Computed values

r2SCAN run on Si_Ti in a-Ti42Si8N50, mean value over the sites sampled (remark: not checked against measurements; a learned potential made the glass; only 2 sites gave a value; sites were chosen for an easy hop of the host's atom) finished: binding energy to a neighboring Ti vacancy (positive = attractive) = 0.56 eV, activation energy of the vacancy hop relative to that of Ti itself (difference in barriers minus vacancy binding) = 0.06 eV
PBEsol on r²SCAN geometries run on Ag_Ti in a-Ti47N33O20, mean value over the sites sampled (remark: not checked against measurements; a learned potential made the glass; some hops don't start from their lowest state; some hops differ from the host atom's; only 2 sites gave a value; sites were chosen for an easy hop of the host's atom) finished: binding energy to a neighboring Ti vacancy (positive = attractive) = -0.27 eV
RPBE on r²SCAN geometries run on Be_Ti in a-TiSi, mean value over the sites sampled (remark: not checked against measurements; a learned potential made the glass; only 1 site gave a value; sites were chosen for an easy hop of the host's atom) finished: binding energy to a neighboring Ti vacancy (positive = attractive) = -0.42 eV, activation energy of the vacancy hop relative to that of Ti itself (difference in barriers minus vacancy binding) = -0.11 eV